orthorhombic Cu3Zn (110) [Pmmm, orthorhombic], d_slab = 8.4 Å by DFT (PBE) (remark: doubtful) => density of states within about 0.2 eV of the Fermi energy 0.306 states/eV per atom
cubic NbC (110) [F-43m, cubic], d_slab = 10.2 Å by WC => density of states within about 0.2 eV of the Fermi energy 0.478 states/eV per atom
orthorhombic NbW2MoSi8 (010) [Cmmm, orthorhombic], d_slab = 11.9 Å by DFT (PBE) => density of states within about 0.2 eV of the Fermi energy 0.440 states/eV per atom
WMo [Cmmm], (010) surface, 6.7 Å film by PBE+rVV10L (remark: doubtful) => density of states within about 0.2 eV of the Fermi energy 1.085 states/eV per atom
rhombohedral Li3Ga2 (0001) [R-3m, rhombohedral], d_slab = 13.8 Å by DFT (PBEsol) => density of states within about 0.2 eV of the Fermi energy 0.385 states/eV per atom
MnFePtNi [P4mm], (110) surface, 11.4 Å film by DFT (PBEsol) => density of states within about 0.2 eV of the Fermi energy 0.814 states/eV per atom, spin polarization near the Fermi level -40.54 %, highest spin moment of any atom 3.873 μ_B
trigonal TaGeSi (0001) [P3_212, trigonal], d_slab = 6.6 Å by DFT (PBEsol) => density of states within about 0.2 eV of the Fermi energy 0.776 states/eV per atom
monoclinic ordered W0.5Mo0.5Te2 [Pm, monoclinic], isolated sheet, 2-layer-thick film by DFT-LDA => density of states within about 0.2 eV of the Fermi energy 0.233 states/eV per atom
Li2Au5 [C2/m], (100) surface, 4.7 Å film by DFT (PBEsol) => density of states within about 0.2 eV of the Fermi energy 0.225 states/eV per atom
SrHfTe6 [Amm2] by PBE+D3(BJ) => density of states within about 0.2 eV of the Fermi energy 0.353 states/eV per atom
cubic RhAl3 [Pm-3m, cubic] by DFT (PBE) => density of states within about 0.2 eV of the Fermi energy 0.312 states/eV per atom, average band velocity magnitude at EF 6.139 10⁵ m/s
NiSi, (100) slab, thickness ≈ 8 Å, Al substituted for the outermost Si by DFT-LDA => density of states within about 0.2 eV of the Fermi energy 0.538 states/eV per atom
tetragonal IrCoNiSi6 (100) [I4mm, tetragonal], d_slab = 3.9 Å by DFT (PBE) => density of states within about 0.2 eV of the Fermi energy 0.428 states/eV per atom
CaPd2As2, (100) film, about 9 Å thick (on the ordered crystal's own axes), with Ge for the outermost As by DFT (PBE) (remark: doubtful) => density of states within about 0.2 eV of the Fermi energy 0.560 states/eV per atom
Pt2Mo-type VNi2 [Immm], (001) surface, 15.0 Å film by DFT (PBE) => density of states within about 0.2 eV of the Fermi energy 1.141 states/eV per atom
rhombohedral PtIr (11-20) [R-3m, rhombohedral], d_slab = 5.5 Å by DFT (PBE) => density of states within about 0.2 eV of the Fermi energy 1.754 states/eV per atom